Crystal & System & Method & Remark & Electron effective mass [m_e] \\
\hline
HfSSe & sheet, +3.2% uniaxial strain along a shortest lattice vector, other dimensions held & PBE & doubtful & 0.38 \\